Simulation summary

[r²SCAN+rVV10] a-SiO2 (4.1 F/nm²), C atom (bonded to 3 H and C; one of 3 alike) of intact adsorbed (3-aminopropyl)triethoxysilane, adsorbate coverage of 0.69 per nm² (remark: one small patch, and a learned potential made the glass; the surface is metastable, as it has a lower form): r(C-H) = 1.09 angstrom, carbon–carbon bond length = 1.51 angstrom, height along the surface normal, measured from the adsorbate-free slab's topmost heavy atom = 3.2 angstrom
[r²SCAN+rVV10] bare (-111) surface of monoclinic ZrO2, C atom (bonded to 3 H and In; C-In 2.16 Å) of intact adsorbed InMe3, adsorbate coverage of 0.75 per nm²: r(C-H) = 1.09 angstrom, height along the surface normal, measured from the adsorbate-free slab's topmost heavy atom = 3.3 angstrom
[r²SCAN+rVV10] pristine (0001) facet of β-phase Si3N4, C atom (bonded to 3 H and C; 2.3 Å above the adsorbate-free surface's top heavy atom) of intact adsorbed SiH2(NEt2)2, adsorbate coverage of 0.67 per nm² (remark: the surface is metastable, as it has a lower form; partly dissociated, with a bond stretched by over 18%; at best metastable, as a reacted form is lower): r(C-H) = 1.09 angstrom, carbon–carbon bond length = 1.52 angstrom
[r²SCAN+rVV10] hydroxylated (-111) surface of monoclinic HfO2 (2.3 terminal OH/nm², 2.3 bridging OH/nm², 2.3 H2O/nm²), C atom (bonded to H and 2 C; one of 5 alike) of intact adsorbed aniline, adsorbate coverage of 0.76 per nm²: r(C-H) = 1.09 angstrom, carbon–carbon bond length = 1.39 angstrom, height along the surface normal, measured from the adsorbate-free slab's topmost heavy atom = 2.0 angstrom